formula, functional, remark, E_seg relative to the same defect in bulk TaN (negative = bound) [eV]
diffusion of the interstitial H along the Σ7 (21-30) twin boundary in WC-type TaN, RPBE, not checked against measurements, -1.29